Ag3F6Na3O6W2 in R-3, No. 148, point defect Ni_{W}, in equilibrium with the phases into which the crystal would decompose by r2SCAN with HSE06 band edges => formation energy for EF in the middle of the band gap 2.77 eV